Simulation summary

bond-order (force field) run on orthorhombic ZnCd2Te3 (Cmc21) finished: volume = 32 Å³ per atom
HISS run on Ga4CO4 (Cmc21) finished: theoretical Eg = 5.0 eV
PBEsol run on orthorhombic HfSi2GeS8 (Cmm2) finished: volume = 19 Å³ per atom
PBEsol run on rhombohedral NiSnF6 (R-3), P = 2.5 GPa (remark: without LO-TO splitting) finished: highest-frequency Γ mode without LO–TO splitting = 578 cm^-1